Ti4MoN3 (#194); PBEsol; ρ 6.172 g cm⁻³; average nearest-neighbor distance 2.169 Å; lattice parameter a 2.930 Å; lattice parameter c 23.85 Å; ⟨d⟩ from the Mo site to its 12 NNs 2.906 Å